Simulation summary

With r²SCAN, we obtain for Ca5Ir2ICl [#41] a contribution of {001} to the surface area of the equilibrium crystal shape (ECS) of 65 %. With r²SCAN, we obtain for Sr2Ho3Ir4Ge4Si6 [#127] (face: (0 0 1)) a contribution of {001} to the surface area of the equilibrium crystal shape (ECS) of 3 %. Calculations on Nd4Si2O7S3 [I41/amd] with r²SCAN yield a contribution of {001} to the surface area of the equilibrium crystal shape (ECS) of 15 %. Calculations on Li4RhH5 [I4/m] (face: (0 0 1)) with r²SCAN+rVV10 yield a contribution of {001} to the surface area of the equilibrium crystal shape (ECS) of 1 %.